Computed values

[PET-MAD-S 1.6 (machine-learned potential)] AlInN5Sc3 (space group No. 160), +0.75% biaxial strain in the (10-10) plane: strain-induced change in total energy = 1.716 meV per atom, mean in-plane stress (negative in compression) = 3.274 GPa